[LAK with a full core hole on r²SCAN geometries] indium gallium oxide (amorphous, 1 In per 1 Ga), O atom (neighbours Ga at 1.89 Å (which has 5 O), In at 2.16 Å (6 O), In at 2.20 Å (6 O), In at 2.37 Å (5 O)), no defects, quench #8, broadening = 1 eV, energy calibrated to expt. ZnO peak (remark: not checked against measurements; a learned potential made the glass): O K-edge XANES peak height (absolute cross section, peak 1 of 2) = 1.24 Mb, cross section at the 2nd of 2 maxima in the O K-edge NEXAFS = 0.75 Mb
[r²SCAN with half a core hole] a-InGaZnO4 at a low density of 5.24 g/cm³, O atom (neighbours Zn at 1.92 Å (which has 4 O), Zn at 2.00 Å (4 O), In at 2.21 Å (5 O), In at 2.23 Å (6 O)), no defects, quench #5, broadening = 1 eV, energy calibrated to expt. ZnO peak (remark: not checked against measurements; a learned potential made the glass): O K-edge XANES peak height (absolute cross section, peak 1 of 2) = 1.07 Mb, cross section at the 2nd of 2 maxima in the O K-edge NEXAFS = 0.94 Mb
[r²SCAN with half a core hole] gallium zinc oxide (amorphous, 1 Ga per 5 Zn), mean spectrum of 8 random O atoms, no defects, quench #5, broadening = 1 eV, energy calibrated to expt. ZnO peak (remark: not checked against measurements; a learned potential made the glass): O K-edge XANES peak height (absolute cross section, peak 1 of 2) = 0.98 Mb, cross section at the 2nd of 2 maxima in the O K-edge NEXAFS = 1.15 Mb
[r²SCAN with half a core hole] gallium zinc oxide (amorphous, 2 Ga per 1 Zn), O atom (neighbours Ga at 1.84 Å (which has 4 O), Ga at 1.84 Å (4 O), Zn at 2.05 Å (4 O); 2.13 Å from the defect) at an O vacancy (charge +2; the missing O was bonded to 1 Ga and 2 Zn; nearest metals Ga at 1.9 Å, Zn at 2.9 Å, Ga at 2.9 Å, Zn at 3.0 Å and Zn at 3.1 Å), spectrum broadened by 1 eV, photon energies calibrated using the experimental ZnO peak (remark: not checked against measurements; a learned potential made the glass): O K-edge XANES peak height (absolute cross section, peak 1 of 3) = 0.92 Mb, cross section at the 2nd of 3 maxima in the O K-edge NEXAFS = 1.13 Mb, O K-edge XANES peak cross-section (peak 3 of 3) = 0.73 Mb
[LAK with a full core hole on r²SCAN geometries] gallium zinc oxide (amorphous, 1 Ga per 2 Zn), O atom (neighbours Ga at 1.82 Å (which has 4 O), Zn at 1.94 Å (4 O), Zn at 1.96 Å (4 O)), no defects, quench #4, broadening = 1 eV, energy calibrated to expt. ZnO peak (remark: not checked against measurements; a learned potential made the glass): O K-edge XANES peak height (absolute cross section, peak 1 of 3) = 0.95 Mb, cross section at the 2nd of 3 maxima in the O K-edge NEXAFS = 0.85 Mb, O K-edge XANES peak cross-section (peak 3 of 3) = 0.49 Mb
[r²SCAN with half a core hole] amorphous In-Ga-Zn oxide (In:Ga:Zn = 2:1:3), O atom (of a hydroxyl; neighbours Zn at 2.07 Å (which has 5 O), In at 2.23 Å (6 O), In at 2.30 Å (6 O); H at 0.986 Å; 0.99 Å from the defect) at interstitial H (charge +1; as a hydroxyl; nearest metals In at 2.3 Å, Zn at 2.5 Å, In at 2.6 Å, Zn at 3.0 Å and In at 3.1 Å), 1 eV broadening, energy scale calibrated to ZnO's measured peak (remark: not checked against measurements; a learned potential made the glass): O K-edge XANES peak height (absolute cross section, peak 1 of 2) = 0.95 Mb, cross section at the 2nd of 2 maxima in the O K-edge NEXAFS = 1.41 Mb
[LAK with a full core hole on r²SCAN geometries] amorphous multicomponent oxide with In, Ga and Zn cations in a mole ratio of 1:1:2, O atom (neighbours Ga at 1.88 Å (which has 4 O), Zn at 2.06 Å (4 O), In at 2.15 Å (6 O), In at 2.44 Å (6 O)), no defects, quench #5, broadening = 1 eV, energy calibrated to expt. ZnO peak (remark: not checked against measurements; a learned potential made the glass): O K-edge XANES peak height (absolute cross section, peak 1 of 2) = 1.24 Mb, cross section at the 2nd of 2 maxima in the O K-edge NEXAFS = 0.85 Mb
[LAK with a full core hole on r²SCAN geometries] indium zinc oxide (amorphous, 5 In per 1 Zn), O atom (of a hydroxyl; neighbours In at 2.22 Å (which has 5 O), In at 2.26 Å (5 O), In at 2.27 Å (6 O); H at 1.002 Å; 1.0 Å from the defect) at interstitial H (charge +1; as a hydroxyl; nearest metals In at 2.5 Å, In at 2.6 Å, In at 2.7 Å, In at 2.8 Å and Zn at 2.9 Å), spectrum broadened by 1 eV, photon energies calibrated using the experimental ZnO peak (remark: not checked against measurements; a learned potential made the glass): O K-edge XANES peak height (absolute cross section, peak 1 of 4) = 0.68 Mb, cross section at the 2nd of 4 maxima in the O K-edge NEXAFS = 1.17 Mb, O K-edge XANES peak cross-section (peak 3 of 4) = 0.77 Mb, oxygen K-edge X-ray absorption cross section at peak 4 of 4 = 0.34 Mb
[r²SCAN with half a core hole] indium zinc oxide (amorphous, 1 In per 2 Zn), O atom (neighbours Zn at 1.94 Å (which has 4 O), In at 2.10 Å (5 O), Zn at 2.15 Å (4 O), Zn at 2.18 Å (5 O), Zn at 2.26 Å (5 O)), no defects, quench #5, broadening = 1 eV, energy calibrated to expt. ZnO peak (remark: not checked against measurements; a learned potential made the glass): O K-edge XANES peak height (absolute cross section, peak 1 of 3) = 1.12 Mb, cross section at the 2nd of 3 maxima in the O K-edge NEXAFS = 1.03 Mb, O K-edge XANES peak cross-section (peak 3 of 3) = 0.72 Mb
[r²SCAN with half a core hole] indium zinc oxide (amorphous, 1 In per 1 Zn), O atom (neighbours In at 2.08 Å (which has 6 O), In at 2.11 Å (6 O), In at 2.16 Å (5 O)), no defects, quench #7, broadening = 1 eV, energy calibrated to expt. ZnO peak (remark: not checked against measurements; a learned potential made the glass): O K-edge XANES peak height (absolute cross section, peak 1 of 5) = 1.01 Mb, cross section at the 2nd of 5 maxima in the O K-edge NEXAFS = 0.84 Mb, O K-edge XANES peak cross-section (peak 3 of 5) = 0.69 Mb, oxygen K-edge X-ray absorption cross section at peak 4 of 5 = 0.86 Mb, oxygen K-edge X-ray absorption cross section at peak 5 of 5 = 0.39 Mb
[r²SCAN with half a core hole] gallium zinc oxide (amorphous, 5 Ga per 1 Zn), O atom (neighbours Ga at 1.80 Å (which has 4 O), Ga at 1.87 Å (4 O), Ga at 2.17 Å (5 O)), no defects, quench #5, broadening = 1 eV, energy calibrated to expt. ZnO peak (remark: not checked against measurements; a learned potential made the glass): O K-edge XANES peak height (absolute cross section, peak 1 of 4) = 1.05 Mb, cross section at the 2nd of 4 maxima in the O K-edge NEXAFS = 0.92 Mb, O K-edge XANES peak cross-section (peak 3 of 4) = 1.03 Mb, oxygen K-edge X-ray absorption cross section at peak 4 of 4 = 0.51 Mb
[LAK with a full core hole on r²SCAN geometries] amorphous In-Ga oxide (In:Ga = 1:5), mean spectrum of 8 random O atoms, defect-free, quenched sample 8, 1 eV broadening, energy scale calibrated to ZnO's measured peak (remark: not checked against measurements; a learned potential made the glass): O K-edge XANES peak cross-section (only peak) = 1.07 Mb
[r²SCAN with half a core hole] amorphous multicomponent oxide with In, Ga and Zn cations in a mole ratio of 2:1:1, O atom (neighbours Ga at 1.87 Å (which has 5 O), In at 2.08 Å (4 O), In at 2.21 Å (5 O); 1.61 Å from the defect) at an O vacancy (charge +2; the missing O was bonded to 2 In, 1 Ga and 1 Zn; nearest metals In at 2.1 Å, Ga at 2.4 Å, In at 2.7 Å, Zn at 2.7 Å and In at 3.5 Å), spectrum broadened by 1 eV, photon energies calibrated using the experimental ZnO peak (remark: not checked against measurements; a learned potential made the glass): O K-edge XANES peak height (absolute cross section, peak 1 of 4) = 1.22 Mb, cross section at the 2nd of 4 maxima in the O K-edge NEXAFS = 0.76 Mb, O K-edge XANES peak cross-section (peak 3 of 4) = 0.55 Mb, oxygen K-edge X-ray absorption cross section at peak 4 of 4 = 0.53 Mb
[r²SCAN with half a core hole] amorphous multicomponent oxide with In, Ga and Zn cations in a mole ratio of 4:1:1, O atom (neighbours Ga at 1.86 Å (which has 4 O), Zn at 2.02 Å (4 O), In at 2.24 Å (5 O), In at 2.43 Å (6 O); 2.14 Å from the defect) at an O vacancy (charge +2; the missing O was bonded to 2 In and 1 Ga; nearest metals In at 2.0 Å, Ga at 2.1 Å, In at 2.7 Å, Zn at 3.1 Å and Ga at 3.1 Å), spectrum broadened by 1 eV, photon energies calibrated using the experimental ZnO peak (remark: not checked against measurements; a learned potential made the glass): O K-edge XANES peak height (absolute cross section, peak 1 of 4) = 1.01 Mb, cross section at the 2nd of 4 maxima in the O K-edge NEXAFS = 1.05 Mb, O K-edge XANES peak cross-section (peak 3 of 4) = 0.94 Mb, oxygen K-edge X-ray absorption cross section at peak 4 of 4 = 0.44 Mb
[LAK with a full core hole on r²SCAN geometries] amorphous multicomponent oxide with In, Ga and Zn cations in a mole ratio of 1:4:1, O atom (neighbours Ga at 1.84 Å (which has 4 O), Ga at 1.85 Å (4 O), Ga at 1.87 Å (4 O)), no defects, quench #3, broadening = 1 eV, energy calibrated to expt. ZnO peak (remark: not checked against measurements; a learned potential made the glass): O K-edge XANES peak height (absolute cross section, peak 1 of 2) = 1.28 Mb, cross section at the 2nd of 2 maxima in the O K-edge NEXAFS = 1.03 Mb
[LAK with a full core hole on r²SCAN geometries] indium zinc oxide (amorphous, 2 In per 1 Zn), O atom (neighbours In at 2.04 Å (which has 4 O), In at 2.10 Å (5 O), In at 2.34 Å (5 O), In at 2.47 Å (6 O); 2.39 Å from the defect) at an O vacancy (charge +2; the missing O was bonded to 3 In and 1 Zn; nearest metals In at 2.3 Å, In at 2.3 Å, In at 2.6 Å, Zn at 2.7 Å and In at 3.3 Å), spectrum broadened by 1 eV, photon energies calibrated using the experimental ZnO peak (remark: not checked against measurements; a learned potential made the glass; includes a lasting rearrangement of the glass): O K-edge XANES peak height (absolute cross section, peak 1 of 3) = 1.18 Mb, cross section at the 2nd of 3 maxima in the O K-edge NEXAFS = 0.64 Mb, O K-edge XANES peak cross-section (peak 3 of 3) = 0.48 Mb
[LAK with a full core hole on r²SCAN geometries] amorphous multicomponent oxide with In, Ga and Zn cations in a mole ratio of 4:2:3, mean spectrum of 8 random O atoms, no defects, quench #5, broadening = 1 eV, energy calibrated to expt. ZnO peak (remark: not checked against measurements; a learned potential made the glass): O K-edge XANES peak height (absolute cross section, peak 1 of 3) = 0.92 Mb, cross section at the 2nd of 3 maxima in the O K-edge NEXAFS = 0.83 Mb, O K-edge XANES peak cross-section (peak 3 of 3) = 0.70 Mb
[r²SCAN with half a core hole] amorphous multicomponent oxide with In, Ga and Zn cations in a mole ratio of 3:2:1, O atom (neighbours Ga at 1.83 Å (which has 4 O), Zn at 2.13 Å (6 O), In at 2.23 Å (5 O), In at 2.29 Å (6 O)), no defects, quench #5, broadening = 1 eV, energy calibrated to expt. ZnO peak (remark: not checked against measurements; a learned potential made the glass): O K-edge XANES peak height (absolute cross section, peak 1 of 2) = 1.05 Mb, cross section at the 2nd of 2 maxima in the O K-edge NEXAFS = 1.12 Mb
[LAK with a full core hole on r²SCAN geometries] indium gallium oxide (amorphous, 2 In per 1 Ga), O atom (neighbours Ga at 1.82 Å (which has 4 O), In at 2.07 Å (6 O), In at 2.19 Å (5 O)), quenched structure 4 without defects, reorganized into a lower-energy form, spectrum broadened by 1 eV, energy scale aligned using the measured ZnO peak (remark: not checked against measurements; a learned potential made the glass): O K-edge XANES peak height (absolute cross section, peak 1 of 4) = 1.22 Mb, cross section at the 2nd of 4 maxima in the O K-edge NEXAFS = 0.70 Mb, O K-edge XANES peak cross-section (peak 3 of 4) = 0.69 Mb, oxygen K-edge X-ray absorption cross section at peak 4 of 4 = 0.44 Mb